crystal; functional; remark; thermochemical threshold energy at 0 K [eV]
Br atom elimination from SnBr4 upon gas-phase electron capture to leave the SnBr3⁻ anion; ωB97M-V//ωB97X-D3(BJ); not checked against measurements; -1.13
the gas-phase dissociative ionization e⁻ + AsH2(SiH3) → AsH2 + SiH3⁺ + 2 e⁻; B2GP-PLYP-D3(BJ)//ωB97X-D3(BJ); not checked against measurements; 10.74